First-principles data

According to r2SCAN+rVV10, an NbOI2-type monolayer of NbOBr2 (at -2% biaxial strain, relaxed from a polar start) (remark: not checked against measurements; it has no polar well) has a Nb-O distance (Nb with 6 neighbors) of 1.90 Å, a shortest Nb-Br distance (Nb with 6 neighbors) of 2.58 Å and a longest Nb-Br distance (Nb with 6 neighbors) of 2.67 Å.